formula & symmetry & system & functional & remark & result \\
\hline
amorphous multicomponent oxide with In, Ga and Zn cations in a mole ratio of 2:3:1 & - & O atom (neighbours Ga at 1.89 Å (which has 4 O), Zn at 1.93 Å (3 O), In at 2.24 Å (5 O), In at 2.32 Å (5 O); 3.08 Å from the defect) at an O vacancy with one H 6.0 Å away (charge -1; as H on metal; the missing O was bonded to 1 In and 2 Ga; the metals nearest to the vacant site are In at 2.0 Å, Zn at 2.3 Å, Ga at 2.5 Å, Ga at 3.0 Å and In at 3.1 Å) & HSE06 ΔSCF on r²SCAN geometries & not checked against measurements; a learned potential made the glass; it may ionize in a larger cell; metals trap two of the electrons, and in HSE06 such forms are almost never as stable as charge +1; without the cell's charged background, about 0.2 eV higher per unit of positive charge & core-level O 1s binding-energy shift (relative to its element's mean in the defect-free film) 0.87 eV \\
hydroxylated α-Al2O3(0001) surface with 15.3 bridging OH groups per nm² & - & C atom (in a molecule with no bond to the surface; bonded to 3 H and Si; one of 3 alike) of intact adsorbed SiMe3(NEt2), at a coverage of 0.73/nm² & PBEsol ΔSCF on r²SCAN+rVV10 geometries & its lab check passed, but had no case like this & core-level C 1s binding energy (from the vacuum level of the adsorbate-free surface, calibrated to one measured line) 288.99 eV \\
sinoite (N2OSi2) & - & pair made of interstitial hydrogen and a nitrogen-on-oxygen antisite, charge-state-specific ground-state geometry & HSE06 & not checked against measurements & lowest principal value of the elastic dipole (positive if it expands the crystal) (charge 0) -1.4 eV; middle principal value of the elastic dipole (positive if it expands the crystal) (charge 0) 0.6 eV; highest principal value of the elastic dipole (positive if it expands the crystal) (charge 0) 3.8 eV \\
the reaction SiCl4* → SiCl3* + Cl* on Ni-terminated δ-Ni2Si(100) (axes b < a < c) precovered with 3.8 SiCl per nm² & - & 1.05 nm² cell & harmonic transition-state theory on rev-vdW-DF2 & this method missed its lab check on clean surfaces' barriers; the saddle is mainly another motion than the bond's breaking & log10 of the forward rate constant in s⁻¹ (200 °C) 6.7; log10 of the forward rate constant in s⁻¹ (300 °C) 7.6; log10 of the forward rate constant in s⁻¹ (400 °C) 8.3; log10 of the backward rate constant in s⁻¹ (300 °C, per site at unit coverages) -0.9 \\
OH-terminated SiO2(101) (α-cristobalite, single silanols, 4.9 OH nm⁻²) & - & etch step (*CH2)2(*O)SiF + H2O(g) → (*CH2)2SiF(OH) + *OH (H2O breaking the Si-O back bond; CH2 in place of two of the site's O neighbours), supercell cross-section 1.63 nm² & RPBE//r²SCAN+rVV10 & not checked against measurements & adsorption energy before reaction (negative if bound) -0.35 eV; reaction energy (from the separated reactants to the product) 0.70 eV; reaction energy (from the separated reactants to the product, at the best site found) 0.74 eV \\
HfO4Zr & Pc, no. 7 & pair made of interstitial hydrogen and lanthanum replacing hafnium, polar orthorhombic phase, Hf and Zr in alternate (001) planes, charge +1, spin 1/2, about C1 symmetry, nucleus: Zr with 7 O at 2.01 to 2.35 Å, 2.11 Å from the atom with the most spin & HSE06 & a lower, rearranged state exists; the isotropic part is numerically unsure by about 3 MHz; the isotropic part lacks core polarization & principal ⁹¹Zr hyperfine value (smallest in size) 13.1 MHz; principal ⁹¹Zr hyperfine value (middle in size) 14.4 MHz; principal ⁹¹Zr hyperfine value (largest in size) 16.5 MHz \\
otherwise H-covered Si(110) & - & reaction SiH2Cl2(g) → SiH2Cl* + Cl* (dissociative adsorption) at two top atoms that face each other across a trough (bare Si and bare Si), 1.25 nm² cell & transition-state theory on RPBE//r²SCAN+rVV10 & r2SCAN+rVV10 missed its lab check on barriers; a lower path may exist & log10 of the rate of crossing the barrier in s⁻¹ (from the gas at 1 Torr, per free site, 400 °C) -3.5; log10 of the rate of crossing the barrier in s⁻¹ (from the gas at 1 Torr, per free site, 600 °C) -2.3; log10 of the rate of crossing the barrier in s⁻¹ (from the gas at 1 Torr, per free site, 800 °C) -1.5; log10 of the rate of crossing the barrier in s⁻¹ (from the gas at 1 Torr, per free site, 1000 °C) -0.9 \\
hydroxylated β-Ga2O3(010) with 5.8 terminal and 5.8 bridging OH/nm² & - & reaction O-GaCl2* + H2O → O-GaCl(OH)* + HCl (co-reactant's ligand exchange; following O-H* + GaCl3 → O-GaCl2* + HCl; the grafted Ga is bonded to one O and two OH of the surface), periodic surface cell, 1.37 nm² & RPBE//r²SCAN+rVV10 & r2SCAN+rVV10 missed its lab check on barriers; the barrier may be largely the molecule's release from another site; the saddle may be that of another motion & activation barrier (from the adsorbed state) 1.02 eV; transition-state energy (relative to the separated reactants) 0.83 eV; reverse barrier (from the adsorbed products) 0.76 eV \\
clean (-111) face of HfO2 in the monoclinic phase & - & F atom (bonded to Cl, and to Hf of the surface; F-Cl 1.93 Å, F-surface Hf 2.20 Å) of intact adsorbed ClF3, at a coverage of 0.76/nm² & r²SCAN ΔSCF on r²SCAN+rVV10 geometries & not checked against measurements; at best metastable, as a reacted form is lower; less sure, as electrons probably drifted into a level that the hole pulls down & core-level F 1s binding-energy shift (relative to F bonded to Cl in gaseous ClF3, 1.71 Å from its heavy neighbour) -2.41 eV; final-state (screening) part of the F 1s shift (relative to F bonded to Cl in gaseous ClF3, 1.71 Å from its heavy neighbour) -2.24 eV \\
gas-phase protolysis NbH3Cp2 + CH3OH → NbH2(CH3O)Cp2 + H2 & - & - & transition-state theory with Eckart tunneling on PBE0-D3(BJ)//ωB97X-D3(BJ) & the same calculation in ωB97M-V missed its lab check on rates & log10 of the rate constant in cm³ molecule⁻¹ s⁻¹ (100 °C, high-pressure limit) -35.5; log10 of the rate constant in cm³ molecule⁻¹ s⁻¹ (200 °C, high-pressure limit) -31.0; log10 of the rate constant in cm³ molecule⁻¹ s⁻¹ (300 °C, high-pressure limit) -28.0; log10 of the rate constant in cm³ molecule⁻¹ s⁻¹ (400 °C, high-pressure limit) -25.9 \\
gaseous CrO2(OEt)2 & - & name: diethoxodioxochromium & PBE0-D3(BJ)//ωB97X-D3(BJ) & not checked against measurements; the double hybrid and the other functionals disagree; the ion is at best metastable & adiabatic ionization energy 9.61 eV \\
IrSi & Pnma & MnP-type structure, axes b < a < c, in shear on (101) along [010], other stresses relaxed & PBEsol & past the first instability in r2SCAN & true shear stress (at 17.5% shear strain) 11.7 GPa; true shear stress (at 21% shear strain) 8.16 GPa \\
aqueous reaction of water with the SiO2 model cluster Si(OSiH3)F2-OSiH3 that breaks the Si–O bond & - & microsolvated by 2 additional waters, in pure water, associative channel & r²SCAN-D4/SMD//B3LYP-D4 & this method missed its lab check & Gibbs energy of the reactant complex relative to the separated reactants (25 °C) 25.4 kJ/mol; Gibbs energy of the first transition state relative to the separated reactants (Si-O forms, 25 °C) 38.2 kJ/mol; Gibbs energy of the first intermediate relative to the separated reactants (adduct, 25 °C) 19.2 kJ/mol; Gibbs energy of the second transition state relative to the separated reactants (H transfer, 25 °C) 48.8 kJ/mol; Gibbs energy of the second intermediate relative to the separated reactants (adduct, 25 °C) 26.5 kJ/mol; Gibbs energy of the third intermediate relative to the separated reactants (adduct, 25 °C) 38.8 kJ/mol \\
the reaction TiCpCl3* → TiCpCl2* + Cl* on Al-terminated Al3Ti(110) precovered with 7.1 CH3 per nm² & - & 1.4 nm² cell & harmonic transition-state theory on rev-vdW-DF2 & this method missed its lab check on clean surfaces' barriers; an adsorbed state may be short-lived; the layer has a lower arrangement that the search missed; the saddle has no imaginary mode on a rigid slab; the program warned about an electronic state; the search may have missed a lower arrangement of the layer; the layer is metastable; may be too fast, as any rise to the separated fragments isn't counted & log10 of the forward rate constant in s⁻¹ (200 °C) 2.7; log10 of the forward rate constant in s⁻¹ (300 °C) 4.5; log10 of the forward rate constant in s⁻¹ (400 °C) 5.7 \\
cubic AlOs & Pm-3m, no. 221 & rhodium replacing aluminum, element-rich limits at μi = μi(pure element) or where a vacancy formation energy reaches zero, other compounds neglected & r²SCAN & not checked against measurements & solution energy (Os-rich, Rh from bulk Rh) 1.19 eV; solution energy (Al-rich, Rh from bulk Rh) 2.08 eV \\
InGaZnO4 (R3m) doped with tungsten to 7.7×10²⁰ atoms/cm³ (6.25% of the zinc sites) & - & Ga and Zn each in their own layers, supercell of neutral dopants, lattice constants from undoped r2SCAN, 3m dopant site, SOC not included & r²SCAN & not checked against measurements & mean energy of the second-lowest majority-spin W d level in the conduction band (above the valence band edge) 4.45 eV; bottom of the second-lowest majority-spin W d level in the conduction band (above the valence band edge) 4.38 eV; top of the second-lowest majority-spin W d level in the conduction band (above the valence band edge) 4.48 eV; filling of the second-lowest majority-spin W d level in the conduction band 0.0 %; share on W of the second-lowest majority-spin W d level in the conduction band 57 % \\
gaseous GeHCl & - & name: chlorogermylene & binary-encounter-Bethe (BEB) theory on G0W0 levels//ωB97X-D3(BJ) & this method missed its lab check & peak total electron-impact ionization cross section 7.91 Å² \\
bulk CuCl & F-43m & etch reaction CuCl(s) + H2O(g) → Cu(OH)(g) + HCl(g) & ωB97M-V//r²SCAN+rVV10 & only r2SCAN+rVV10 has a lab check's verdict & overall reaction energy per atom removed 3.72 eV \\
aqueous [Ni(NH3)4(H2O)2]³⁺ & - & octahedral, doublet & ωB97M-V/SMD//B3LYP-D4 with 12 explicit outer waters & - & total intrinsic atomic orbital charge on the outer waters 0.51 e \\
amorphous In-Ga-O with In:Ga = 2:1 & - & Ga atom (bonded to 4 O; 3.95 Å from the defect) at an O vacancy holding one H (charge +1; as H on metal; the missing O was bonded to 4 In; nearest metals In at 2.1 Å, In at 2.1 Å, In at 2.4 Å, In at 2.5 Å and Ga at 3.4 Å) & r²SCAN & not checked against measurements; a learned potential made the glass; without the cell's charged background, about 0.2 eV higher per unit of positive charge; with the core hole its sign may differ & initial-state Ga 1s binding-energy shift (relative to its element's mean in the defect-free film) -0.14 eV; initial-state Ga 1s binding-energy shift (relative to the same atom without the defect) 0.35 eV \\
ZnTe & F-43m & in shear on (111) along [1-10], other stresses relaxed & r²SCAN & not checked against measurements; another distortion may set in much earlier & engineering shear strain at the peak stress 42 % \\
Hf0.5Zr0.5O2 (Pca2₁) & - & epitaxially strained to the (101) plane of the polar phase at +2% biaxial strain, in its own lowest-energy orientation, single Hf16Zr16O64 SQS & r²SCAN+rVV10 & not checked against measurements & energy relative to the polar Pca21 film 0.0 meV per formula unit \\
(2×2) reconstruction of clean GaAs(111)B & - & reaction H2S(g) → SH* + H* (dissociative adsorption) at two atoms of one trimer (bare As and bare As), periodic surface cell, 1.66 nm² & rev-vdW-DF2//r²SCAN+rVV10 & not checked against measurements; other bonds change too & reaction energy (from the separated reactants to the product) 1.19 eV \\
hexagonal Re & P63/mmc, no. 194 & vacancy-assisted scandium migration, substituting for Re, as a complex with a vacant Re site & PBEsol on r²SCAN geometries & the same calculation in r2SCAN missed its lab check on differences between solutes & activation energy of diffusion with equilibrium vacancies 4.68 eV; activation energy of diffusion at a fixed vacancy concentration 1.19 eV \\